Calculated properties

With rev-vdW-DF2, we obtain for the reaction between adsorbed Al(CH₃CH(CH₂)CH₃)3 and adsorbed TiBr₄ yielding Al(CH₃CH(CH₂)CH₃)3Br and TiBr₃ adsorbates on aluminum-terminated Al₃Ti(110) (remark: the program warned about an electronic state) a Ti–Br distance in the transition state, breaking bond of 3.34 Å, a forming Al-Br bond distance at the TS of 2.87 Å, a transition-state imaginary-mode wavenumber with immobile slab atoms, sign dropped of 41 cm⁻¹, a q_Bader(ads) at the TS of -1.78 e and an E_ZPE(TS) − E_ZPE(IS) of -0.01 eV.